DFT results

At the HSE06 level, LiYS2 [R3m, No. 160] shows a theoretical smallest direct gap of 3.736 eV.
According to DD-r2SCANH, CdO [I4/m, No. 87] ([100] axis strained uniaxially by +3.6%) has a theoretical smallest direct gap of 2.076 eV. As measured, unstrained CdO (cubic, Fm-3m) has a smallest direct gap of 2.27 eV.
At the DD-RSH-CAM level, CrF6 [R-3, No. 148] (under 2 GPa) shows a theoretical smallest direct gap of 5.241 eV.
According to B1WC, PbZn2HgSe2Te2 [Cm, No. 8] has a theoretical smallest direct gap of 1.879 eV.